r2SCAN meta-GGA run on cubic CoSi2 (Fm-3m, #225), Ar(Si) (remark: not checked against measurements) finished: defect formation energy relative to the lowest-energy Ar site at the Co-rich limit where a native defect becomes spontaneous = 0.24 eV, defect formation energy relative to the lowest-energy Ar site at the Si-rich limit where a native defect becomes spontaneous = 1.65 eV, formation energy relative to the most stable Ar site, at the midpoint of the chemical potential range = 0.95 eV
RPBE run on CoSi (P213), Ar on Co's site (remark: not checked against measurements) finished: defect formation energy relative to the lowest-energy Ar site at the Co-rich limit where a native defect becomes spontaneous = 2.88 eV, defect formation energy relative to the lowest-energy Ar site at the Si-rich limit where a native defect becomes spontaneous = 0.00 eV, formation energy relative to the most stable Ar site, at the midpoint of the chemical potential range = 1.15 eV
DFT (PBEsol) run on CuAl2 (I4/mcm), off-center Ar on Cu's site (remark: not checked against measurements; a host atom left its site as it relaxed) finished: defect formation energy relative to the lowest-energy Ar site at the Cu-rich limit where a native defect becomes spontaneous = 2.53 eV, defect formation energy relative to the lowest-energy Ar site at the Al-rich limit where a native defect becomes spontaneous = 1.20 eV, formation energy relative to the most stable Ar site, at the midpoint of the chemical potential range = 1.86 eV
DFT (PBEsol) run on orthorhombic TiSi2 (Fddd, #70), argon displaced off-center from the titanium lattice site, with a the shortest axis and c the longest (remark: not checked against measurements; a host atom left its site as it relaxed) finished: defect formation energy relative to the lowest-energy Ar site at the Ti-rich limit where a native defect becomes spontaneous = 4.23 eV, defect formation energy relative to the lowest-energy Ar site at the Si-rich limit where a native defect becomes spontaneous = 0.00 eV, formation energy relative to the most stable Ar site, at the midpoint of the chemical potential range = 1.59 eV
r2SCAN meta-GGA run on Al3Sc (Pm-3m), Ar on Sc's site (remark: not checked against measurements) finished: defect formation energy relative to the lowest-energy Ar site at the Al-rich limit where a native defect becomes spontaneous = 0.00 eV, defect formation energy relative to the lowest-energy Ar site at the Sc-rich limit where a native defect becomes spontaneous = 1.58 eV, formation energy relative to the most stable Ar site, at the midpoint of the chemical potential range = 0.00 eV
DFT (PBEsol) run on cubic RuAl (Pm-3m, #221), Ar(Al) (remark: not checked against measurements) finished: defect formation energy relative to the lowest-energy Ar site at the Ru-rich limit where a native defect becomes spontaneous = 0.18 eV, defect formation energy relative to the lowest-energy Ar site at the Al-rich limit where a native defect becomes spontaneous = 2.46 eV, formation energy relative to the most stable Ar site, at the midpoint of the chemical potential range = 1.32 eV